Calculated properties

| formula | case | method | remark | result |
|---|---|---|---|---|
| Bi4Sb2Te9 | neutral Bi_Sb in a sheet, 30-atom cell | DFT (r2SCAN) | - | height between the outermost atoms 7.570 Å; mean outward shift of the defect site's first shell of neighbours 0.053 Å; largest shift of a host atom 0.095 Å |
| SnBiSbTe4 | neutral v_Sb in a sheet, 28-atom cell | DFT (PBE) | - | height between the outermost atoms 11.27 Å; mean outward shift of the defect site's first shell of neighbours 0.041 Å; largest shift of a host atom 0.186 Å |
| matlockite-type CaHBr | 2D sheet, 3 layers | PBE+D3(BJ) | doubtful | height between the outermost atoms 20.70 Å; mean spacing of the layers 7.725 Å |
| GeS | neutral S_Ge in a sheet, 32-atom cell | DFT (PBE) | - | height between the outermost atoms 3.205 Å; mean outward shift of the defect site's first shell of neighbours 0.185 Å; largest shift of a host atom 0.580 Å |
| MoSe2 | P substituting for Se in a sheet, 12.5% P | DFT (PBEsol) | - | height between the outermost atoms 3.354 Å; mean distance from the doped site to its 3 nearest neighbours 2.375 Å; change in area per atom 0.276 % |
| LuLaTe6 | Se substituting for Te (next to 1 La and 4 Lu) in a sheet, under +2.4% of biaxial strain in its plane, 4.17% Se | DFT (PBEsol) | - | height between the outermost atoms 8.987 Å; mean distance from the doped site to its 5 nearest neighbours 3.133 Å; change in area per atom 0.000 % |
| ZnIn2S4 | neutral v_S (next to 3 In and 1 Zn) in a sheet, 28-atom cell | DFT (PBE) | - | height between the outermost atoms 9.783 Å; mean outward shift of the defect site's first shell of neighbours -0.264 Å; largest shift of a host atom 1.267 Å |
| brucite H2MgO2 | 2D sheet, 4 layers | r²SCAN+rVV10 | - | height between the outermost atoms 17.82 Å; mean spacing of the layers 4.614 Å |
| CrSiTe3 | neutral Si_Cr in a sheet, 30-atom cell | DFT (PBE) | - | height between the outermost atoms 3.478 Å; mean outward shift of the defect site's first shell of neighbours 0.053 Å; largest shift of a host atom 0.058 Å |
| HfTaSe4 | Cl_Se (next to 1 Hf and 2 Ta) in a sheet, 12.5% Cl | DFT (PBE) | - | height between the outermost atoms 3.482 Å; mean distance from the doped site to its 3 nearest neighbours 2.695 Å; change in area per atom 0.513 % |
| SnO | As_O in a sheet, 25% As | DFT (LDA) | - | height between the outermost atoms 3.267 Å; mean distance from the doped site to its 3 nearest neighbours 2.758 Å; change in area per atom 16.18 % |
| HfSeTe | neutral Te_Se in a sheet, 48-atom cell | DFT (PBEsol) | - | height between the outermost atoms 3.676 Å; mean outward shift of the defect site's first shell of neighbours 0.023 Å; largest shift of a host atom 0.048 Å |
| Li2ReCl6 | neutral v_Re in a sheet, 36-atom cell | DFT (PBE) | - | height between the outermost atoms 3.267 Å; mean outward shift of the defect site's first shell of neighbours 0.402 Å; largest shift of a host atom 0.561 Å |
| MoSTe | Sb substituting for Te in a sheet, 14.3% Sb | DFT (PBE) | - | height between the outermost atoms 3.419 Å; mean distance from the doped site to its 3 nearest neighbours 2.792 Å; change in area per atom 0.947 % |
| SnGeS4 | Al substituting for Ge in a sheet, 25% Al | DFT (PBEsol) | - | height between the outermost atoms 2.964 Å; mean distance from the doped site to its 6 nearest neighbours 2.447 Å; change in area per atom -1.193 % |
| GeBiSbSe4 | neutral Se_Ge in a sheet, 28-atom cell | rev-vdW-DF2 | - | height between the outermost atoms 10.66 Å; mean outward shift of the defect site's first shell of neighbours 0.271 Å; largest shift of a host atom 0.283 Å |
| HfZrTaSe6 | neutral v_Se (next to 1 Hf and 2 Zr) in a sheet, 27-atom cell | DFT (PBEsol) | - | height between the outermost atoms 3.459 Å; mean outward shift of the defect site's first shell of neighbours 0.358 Å; largest shift of a host atom 0.448 Å |
| NbW2S3Se3 | neutral W vacancy (site 2 of 2) in a sheet, 27-atom cell | DFT (PBEsol) | - | height between the outermost atoms 3.515 Å; mean outward shift of the defect site's first shell of neighbours -0.027 Å; largest shift of a host atom 0.105 Å |
| PtPdS4 | neutral S_Pd in a sheet, 36-atom cell | DFT (PBEsol) | - | height between the outermost atoms 2.578 Å; mean outward shift of the defect site's first shell of neighbours 0.041 Å; largest shift of a host atom 0.063 Å |
| ScNbSe2Te2 | Sn substituting for Sc in a sheet, 16.7% Sn | DFT (PBE) | - | height between the outermost atoms 3.828 Å; mean distance from the doped site to its 6 nearest neighbours 2.933 Å; change in area per atom 1.249 % |
| InGaSeTe | neutral Ga-on-Te antisite in a sheet, 36-atom cell | DFT (PBE) | - | height between the outermost atoms 5.248 Å; mean outward shift of the defect site's first shell of neighbours 0.059 Å; largest shift of a host atom 0.085 Å |
| GaTe | neutral Te_Ga in a sheet, 36-atom cell | DFT (PBEsol) | - | height between the outermost atoms 5.827 Å; mean outward shift of the defect site's first shell of neighbours 0.262 Å; largest shift of a host atom 0.893 Å |
| PbS | neutral Pb vacancy in a sheet, 36-atom cell | DFT (LDA) | - | height between the outermost atoms 3.023 Å; mean outward shift of the defect site's first shell of neighbours 0.097 Å; largest shift of a host atom 0.358 Å |
| GeAsSe | neutral v_Se in a sheet, 24-atom cell | DFT (PBEsol) | - | height between the outermost atoms 3.387 Å; mean outward shift of the defect site's first shell of neighbours -0.236 Å; largest shift of a host atom 0.399 Å |
| LuInAsCl | neutral As_In in a sheet, 36-atom cell | DFT (PBEsol) | - | height between the outermost atoms 5.046 Å; mean outward shift of the defect site's first shell of neighbours 0.109 Å; largest shift of a host atom 0.285 Å |
| WMo2S2Se4 | neutral W_Se (next to 1 Mo and 2 W) in a sheet, 27-atom cell | DFT (PBE) | - | height between the outermost atoms 3.477 Å; mean outward shift of the defect site's first shell of neighbours 0.022 Å; largest shift of a host atom 0.090 Å |
| Bi2InSbTe6 | neutral Sb_Te (next to 2 Bi and 1 Sb) in a sheet, 20-atom cell | DFT (PBE) | - | height between the outermost atoms 8.123 Å; mean outward shift of the defect site's first shell of neighbours -0.201 Å; largest shift of a host atom 0.893 Å |
| CdCl2 | neutral Cd vacancy in a sheet, 36-atom cell | DFT (PBEsol) | - | height between the outermost atoms 2.957 Å; mean outward shift of the defect site's first shell of neighbours 0.142 Å; largest shift of a host atom 0.147 Å |
| HfSn2S4Se2 | neutral Se vacancy (next to 3 Sn) in a sheet, 27-atom cell | DFT (PBE) | - | height between the outermost atoms 3.535 Å; mean outward shift of the defect site's first shell of neighbours 0.201 Å; largest shift of a host atom 0.531 Å |
| BiScSeTe2 | neutral v_Bi in a sheet, 20-atom cell | DFT (PBEsol) | - | height between the outermost atoms 7.085 Å; mean outward shift of the defect site's first shell of neighbours 0.011 Å; largest shift of a host atom 0.700 Å |
| W3S5Te | neutral v_W (next to 5 S and 1 Te) in a sheet, 27-atom cell | DFT (PBEsol) | - | height between the outermost atoms 3.609 Å; mean outward shift of the defect site's first shell of neighbours -0.055 Å; largest shift of a host atom 0.582 Å |
| NbSe2 | As_Se in a sheet, 3.12% As | DFT (PBEsol) | doubtful: the cells may differ in a second way, such as a distortion that only some of them made, so their differences needn't come from the stated change | height between the outermost atoms 3.423 Å; mean distance from the doped site to its 3 nearest neighbours 2.563 Å; change in area per atom -0.256 % |